DFT results

| Crystal | Case | Functional | Remark | Result |
|---|---|---|---|---|
| hydrogen-passivated silicon (110) surface | reaction SiHCl(g) + H* → SiH2Cl* (insertion in a surface bond) at a surface Si atom, periodic surface cell, 1.25 nm² | ωB97M-V//r²SCAN+rVV10 | not checked against measurements | adsorption energy before reaction (negative if bound) -0.55 eV; reaction energy (from the separated reactants to the product) -2.20 eV |
| clean Si0.75Ge0.25(001)-2×1, strained to the lattice of Si (−1.0%) | reaction SiH2Cl2(g) → SiHCl2* + H* (dissociative adsorption) at the two atoms of one dimer (bare Si and bare Si), 2.36 nm² cell | RPBE//r²SCAN+rVV10 | not checked against measurements; one random arrangement of the alloy | adsorption energy before reaction (negative if bound) 0.27 eV; reaction energy (from the separated reactants to the product) -1.50 eV |
| α-cristobalite SiO<sub>2</sub>(101) terminated by 4.9 non-geminal single silanol groups per nm² | reaction O-H* + PO(OMe)3 → O-PO(OMe)2* + MeOH (first ligand exchange), periodic surface cell, 1.63 nm² | ωB97M-V//r²SCAN+rVV10 | not checked against measurements | adsorption energy before reaction (negative if bound) -1.19 eV; reaction energy (from the separated reactants to the separated products) -0.66 eV; reaction energy (from the separated reactants to the separated products, at the best site found) -0.74 eV; reaction energy (from the separated reactants to the adsorbed products, before desorption) -1.12 eV; desorption energy of the gaseous product 0.46 eV |
| Si<sub>0.5</sub>Ge<sub>0.5</sub>(100)-(2×1) surface, each dimer atom capped by one Cl | etch step (*Si)GeCl3 + HCl(g) → *SiH + GeCl4(g) (HCl breaking the last Ge-Si back bond; once the site has reacted with 2 Cl2), 1.22 nm² cell, Ge site starting with 2.17, 2.17 and 2.17 Å bonds to Cl and one 2.52 Å bond to Si | r²SCAN+rVV10 | not checked against measurements; includes the strain of a crowded layer; one random arrangement of the alloy | adsorption energy before reaction (negative if bound) -0.21 eV; reaction energy (from the separated reactants to the separated products) -1.87 eV; reaction energy (from the separated reactants to the adsorbed products, before desorption) -2.19 eV; desorption energy of the gaseous product 0.32 eV |
| H-terminated 4H-SiC(11-20) | reaction SiCl2(g) + H* → SiHCl2* (insertion in a surface bond) at a surface Si atom, periodic surface cell, 1.07 nm² | ωB97M-V//r²SCAN+rVV10 with a CCSD(T) cluster correction | not checked against measurements | adsorption energy before reaction (negative if bound) -0.48 eV; reaction energy (from the separated reactants to the product) -1.56 eV |
| hydrogen-passivated germanium (110) surface | reaction SiCl4(g) + H* → SiCl3* + HCl(g) (exchange with a surface group; the two bonds swap partners) at a surface Ge atom, periodic surface cell, 1.36 nm² | ωB97M-V//r²SCAN+rVV10 | not checked against measurements | adsorption energy before reaction (negative if bound) -0.35 eV; reaction energy (from the separated reactants to the separated products) 0.52 eV |
| β-Si<sub>3</sub>N<sub>4</sub>(0001), surface coverage 6.0 NH<sub>2</sub> nm⁻² and 6.0 NH nm⁻² | reaction N-H* + SiH2(NEt2)2 → N-SiH2(NEt2)* + HNEt2 (first ligand exchange), periodic surface cell, 1.50 nm² | RPBE//r²SCAN+rVV10 | not checked against measurements | adsorption energy before reaction (negative if bound) 0.38 eV; reaction energy (from the separated reactants to the separated products) 0.00 eV; reaction energy (from the separated reactants to the separated products, at the best site found) 0.02 eV; reaction energy (from the separated reactants to the adsorbed products, before desorption) 0.33 eV; desorption energy of the gaseous product -0.34 eV |